Simulation summary

compound & symmetry & system & functional & remark & result & experiment \\
\hline
O interstitial in an amorphous In-Ga mixed oxide (In:Ga = 2:1 by moles of metal) & - & peroxide dumbbell when relaxed at charge 0, O–Ga 1.96/2.23 Å at one end, O–Ga 1.96 Å and O–In 2.28 Å at the other & DD-PBE0 & a learned potential made the glass; not checked against measurements, and a related check on crystals missed; one site in one model & (0/-2) charge transition level below the CBM 1.08 eV; (0/-2) charge transition level above the VBM 2.13 eV & - \\
gallium–osmium neutral-atom pair in isolation & - & lowest-energy state found, with respect to the isolated atoms & scalar-relativistic r2SCAN & not checked against measurements; lacks spin-orbit coupling, which matters here & interaction energy at a separation of 1.6 Å 9.092 eV; interaction energy at a separation of 1.8 Å 1.586 eV; interaction energy at a separation of 2 Å -1.481 eV; interaction energy at a separation of 2.2 Å -2.722 eV & - \\
pristine (110) facet of W & - & ordered monolayer of the amine C8H19N (R-NH2 → RNH2*, R = octyl), areal density 4.04 nm⁻², 2-molecule supercell & rev-vdW-DF2 & this kind of calculation missed its lab check; such changes were mostly too negative & ΔΦ -2.72 eV & - \\
vacancy-compensated Mn-doped Hf0.5Zr0.5O2 (monoclinic, P21/c) with 3.12% Mn on cation sites and 1.56% vacancies on O sites & - & fully relaxed, single Zr16Hf15MnO63 SQS & HSE06 on r2SCAN+rVV10 geometries & not checked against measurements & highest occupied level relative to that of the polar Pca2_1 phase, aligned at the anions -0.05 eV; ΔE_C relative to the polar Pca21 phase (aligned at the anions) 0.19 eV & - \\
scandium-doped GaN, hexagonal BN-like polymorph with planarity enforced, 33.3% cation-site doping & - & -2% biaxial strain relative to the wurtzite phase's (0001) plane, one Ga32Sc16N48 SQS cell & r2SCAN+rVV10 & - & effective coordination number of gallium 3.1; average first-shell bond length of Ga 1.830 Å; effective coordination number of scandium 3.8; average first-shell bond length of Sc 2.011 Å; effective coordination number of nitrogen 3.1; average first-shell bond length of N 1.873 Å & - \\
originally adsorbate-free Ge(100) with buckled dimer rows in p(2×2) order, with 12.5 H nm⁻² added by adsorption & - & removal of one surface atom as GeH3(g), surface area of 1.28 nm² per cell & rev-vdW-DF2//r2SCAN+rVV10 & not checked against measurements; a rebuilt layer, which a real surface needn't reach; an upper bound & E_removal (easiest site found, any ligands from the surface) 2.69 eV & - \\
gas-phase ion-pair formation e⁻ + SiMe(NEt2) → Si(NEt2)⁺ + CH3⁻ + e⁻ & - & - & ωB97M-V//ωB97X-D3(BJ) & not checked against measurements & thermodynamic energy threshold E_thr at 0 K 8.99 eV & - \\
ZnInGaO4 & R3m & Pb on Ga's site & DD-RSH-CAM & a lower state may be missing; a charge may not be stable; this method missed its lab check on levels & 300 K emission peak width (FWHM) for capture of a VBM hole by the 0 charge state 0.67 eV & - \\
polar orthorhombic (Pca21) HfO2 with Al on 6.25% of the cation sites and V on 6.25% of the cation sites & - & stress-free, one quasi-random Hf28Al2V2O64 cell, single domain, axis 1 the long one and 3 along the polarization as counted from fluorite & r2SCAN+rVV10 & not checked against measurements & elastic constant C44 82 GPa; elastic constant C55 42 GPa; elastic constant C66 90 GPa & - \\
a-InGaO (In:Ga = 1:1) & - & O atom (bonded to 1 In and 2 Ga at 1.87 to 2.07 Å), sample 3, generated by quenching, no defect introduced & r²SCAN & such values missed their lab check; a learned potential made the glass & ¹⁷O quadrupolar coupling constant C_Q 5.07 MHz; quadrupole asymmetry parameter η 0.38 & - \\
rutile-phase TiO2 & - & (100) film strained 50% of the way to the lattice of RhO2, space group Pnnm, the ideal rutile cell's axes & LDA & not checked against measurements; functionals disagree on whether it's polar; undoped rutile TiO2 comes out much too soft & ionic polarization P_ion (nominal charges) 0.0 μC/cm2 & - \\
Mo & Im-3m & aluminum atoms randomly occupying molybdenum lattice sites, 12.0 defects per 100 lattice sites & PBEsol & - & RMS atomic displacement from lattice sites 0.05 Å; largest principal strain against the perfect crystal at equal volume (in any cell, uncertain by up to 2 points) 0.1 % & - \\
ordered Hf0.5Zr0.5O2 & Pc & Pt on the Hf site, ordered phase of the alloy, minimum-energy defect configuration at each q & HSE06 & the supercell may bias an open shell's anisotropy; not checked against measurements & (+1/0) charge transition level above the VBM at -1.5% hydrostatic volume change 1.017 eV; (+1/0) charge transition level above the VBM at +1.5% hydrostatic volume change 1.059 eV; CTL (+1/0) referenced to the valence band edge, -2% in-plane biaxial strain on (001) 0.987 eV; CTL (+1/0) referenced to the valence band edge, +2% in-plane biaxial strain on (001) 1.093 eV; CTL (+1/0) referenced to the valence band edge at -1% strain, uniaxial loading along [100] 0.989 eV; CTL (+1/0) referenced to the valence band edge at +1% strain, uniaxial loading along [100] 1.082 eV & - \\
the gas-phase reaction CoCl2(OH2) → CoCl2 + H2O & - & - & PBE0-D3(BJ) & - & r(Co-O), leaving ligand, reactant geometry 2.068 Å; total Mayer-Wiberg bond order to the leaving ligand 0.21; reciprocal of the compliance constant of the bond that breaks 88 N/m; net charge on the dissociating ligand in the undissociated reactant from Bader analysis 0.07 e; electronic dissociation energy to unrelaxed fragments 87 kJ mol⁻¹ & - \\
dimerized (100) surface of Si0.5Ge0.5 with (2×1) periodicity and one hydrogen atom adsorbed on each dimer atom & - & Hf atom (in C4H12HfO4; bonded to 4 O, and to Ge of the surface) of reacted Hf(OMe)4 (inserted into a surface Ge-Si bond), adsorbed at an areal density of 0.82/nm² & PBEsol ΔSCF on r2SCAN+rVV10 geometries & not checked against measurements; one random arrangement of the alloy; other products may be lower; less sure for a transition metal in a compound & core-level Hf 4f7/2 binding-energy shift (relative to Hf bonded to 4 O in gaseous Hf(OMe)4) -0.69 eV & - \\
gaseous triethylantimony (SbEt3) & - & Sb atom (bonded to 3 C), molecule in vacuo & r2SCAN on r2SCAN+rVV10 geometries & - & initial-state Bader charge of Sb (no core hole) 1.00 e; Bader charge on Sb in the core-hole state, including the charge of the hole 1.09 e & - \\
amorphous SiO2 with 4.1 OH per nm² & - & reaction [C2H2O2]H* + RuO4 → [C2H2O2]ORuO2(OH)* at a full inhibitor layer of acetic acid (bound by AcOH + OH* → C2H3O2* + H2O; 3.4 per nm²), 1.45 nm² cell, gas at 10 Pa & transition-state theory on optB88-vdW//r2SCAN+rVV10 & not checked against measurements; one patch of a glass that a learned potential made; the slab has a lower form; with estimated vibrations & common logarithm of the net per-site reaction rate in s⁻¹ at 150 °C, competition from other reactions ignored -9.4; common logarithm of the net per-site reaction rate in s⁻¹ at 250 °C, competition from other reactions ignored -7.6; common logarithm of the net per-site reaction rate in s⁻¹ at 350 °C, competition from other reactions ignored -6.5 & - \\
zinc blende GaN co-doped with 4.17% Li and 8.33% Zr on the cation sites & - & fully relaxed, single Ga42Zr4Li2N48 SQS & HSE06 on r2SCAN+rVV10 geometries & this method missed its lab check & computed electronic band gap (counting any defect levels) 2.48 eV & - \\
ZnS & F-43m & intrinsic stacking fault (ISF) on (111) & PBEsol on r2SCAN geometries & the same calculation in r2SCAN missed its lab check & fault energy per unit area 12.8 mJ/m² & - \\
amorphous In-Ga-Zn-O (In:Ga:Zn = 1:3:2) & - & Ga atom (bonded to 4 O; 2.64 Å from the defect) at interstitial H (charge -1; as H on metal; nearest metals Zn at 1.8 Å, In at 1.8 Å, Ga at 2.6 Å, Zn at 2.9 Å and Zn at 3.0 Å) & HSE06 on r2SCAN geometries & such values missed their lab check; a learned potential made the glass; usually not the lowest form at this charge & ⁷¹Ga NMR quadrupolar coupling parameter C_Q -16.5 MHz & - \\
V2B3 & Cmcm & - & optB88-vdW//rev-vdW-DF2 & not checked against measurements & heat of formation -0.77 eV atom⁻¹ & formation enthalpy -82.5 kcal/mol (298 K) \\
gas-phase reaction Ta3F15 → 3 TaF5 & - & - & rev-vdW-DF2//PBE0-D3(BJ) & not checked against measurements & enthalpy of dissociation at 298 K 163.5 kJ mol⁻¹ & - \\
a-Al2O3 slab with 7.2 surface OH per nm² & - & reaction [C3H7O]* + Mo(CO)6 → [C3H7O]Mo(CO)5* + CO at a full inhibitor layer of isopropanol (bound by iPrOH + OH* → C3H7O* + H2O; 3.6 per nm²), less one molecule per cell,, A = 1.11 nm² per cell & optB88-vdW//r2SCAN+rVV10 & not checked against measurements; one patch of a glass that a learned potential made; the slab has a lower form & apparent barrier (transition state vs. separated reactants) 0.53 eV; activation barrier from the adsorbed state 1.37 eV; reaction energy from the separated reactants to the adsorbed products 0.21 eV; energy of the separated products relative to the separated reactants 0.23 eV & - \\
zinc blende ZnO with Ca on 8.33% of the cation sites & - & stress-free, one quasi-random Zn44Ca4O48 cell & PBEsol & not checked against measurements & lattice parameter a 4.594 Å & - \\